First-principles data

1. W-doped Σ3 (112)[1-10] symmetric tilt grain boundary of fcc Cu, one solute atom per 0.63 nm²: DFT-PBEsol (remark: only its sign in r2SCAN was checked against measurements) ΔW_sep per solute atom (Rice-Wang), as-cleaved solute site, negative for embrittlement 0.86 eV